Calculated properties

Crystal, Case, Theory, Remark, Electric quadrupole coupling constant C_Q of the O-17 nucleus [MHz], Asymmetry parameter η of the electric field gradient tensor
a-InGaZnO (In:Ga:Zn = 1:1:2), "O atom (bonded to 2 Ga and 2 Zn; 3.57 Å from the defect) at interstitial H (charge +1; as a hydroxyl; nearest metals Zn at 2.3 Å, Zn at 2.6 Å, Zn at 2.6 Å, In at 2.7 Å and In at 2.8 Å)", r²SCAN, such values missed their lab check; a learned potential made the glass, 2.88, 0.50